We ran scalar-relativistic PBE0 on an isolated pair of neutral Al and Kr atoms (lowest electronic state found, relative to the separate atoms) (remark: not checked against measurements) and found that its interaction energy at a separation of 1.8 Å is 5.625 eV, its interaction energy at a separation of 2 Å is 2.875 eV, its interaction energy at a separation of 2.2 Å is 1.500 eV, its interaction energy at a separation of 2.4 Å is 0.781 eV, its interaction energy at a separation of 2.6 Å is 0.396 eV and its interaction energy at a separation of 2.8 Å is 0.188 eV.

We ran r²SCAN+rVV10 on the etch step (*O)SiF3 + H2O(g) → *OH + SiF3(OH)(g) (H2O breaking the last Si-O back bond; once the site has reacted with 2 HF) on amorphous SiO₂ surface with an OH density of 4.1 nm⁻² (at a site where one Si atom starts bonded to F at 1.56, F at 1.57, F at 1.57, O at 1.60 Å, 1.45 nm² cell) (remark: this method missed its lab check on barriers; one patch of a glass that a learned potential made; one site of one small amorphous model; the surface is metastable, as it has a lower form) and found that its Ea from the adsorbed state is 1.14 eV, its energy of the transition state relative to the isolated reactants is 0.56 eV and its activation energy of the reverse reaction, measured from the adsorbed products is 0.97 eV.